Computed values

| crystal | symmetry | system | method | remark | strain perpendicular to the (001) plane [%] |
|---|---|---|---|---|---|
| Cd4ZnS5 | I-4m2 | -0.8% biaxial strain in the (001) plane | r2SCAN meta-GGA | - | 1.106 |
| TiAl3-type InPd3 | - | -3% biaxial strain parallel to (001) | r2SCAN meta-GGA | - | 4.652 |
| CrNi2Al3 | P4/mmm | -2% biaxial strain in the (001) plane | r2SCAN meta-GGA | not the ground state | 2.889 |
| RuYPO | P4/nmm | -1% biaxial strain parallel to (001) | r2SCAN meta-GGA | - | 1.140 |
| SnCu2BaGe | I4mm | +2.4% biaxial strain parallel to (001) | r2SCAN meta-GGA | - | -2.270 |
| Mn2B | I4/mcm | +3% biaxial strain parallel to (001) | r2SCAN meta-GGA | - | -2.131 |
| FeTa4P | P4/mcc | +2.4% biaxial strain parallel to (001) | r2SCAN meta-GGA | - | -1.967 |
| ordered Sn0.5Ge1.5Pb3 | I-4m2 | -3% biaxial strain parallel to (001) | r2SCAN meta-GGA | - | 3.652 |
| Ga2Fe6N | P4/mmm | +0.8% biaxial strain parallel to (001) | GGA-PBEsol | - | -1.190 |
| ZrGeO4 | I4_1/a | -1% biaxial strain parallel to (001) | r2SCAN meta-GGA | - | 0.899 |
| Co4PtAl5 | P4/mmm | +1.6% biaxial strain in the (001) plane | r2SCAN meta-GGA | - | -1.668 |
| MoZr4N4 | I4/m | +1.5% biaxial strain parallel to (001) | r2SCAN meta-GGA | - | -0.542 |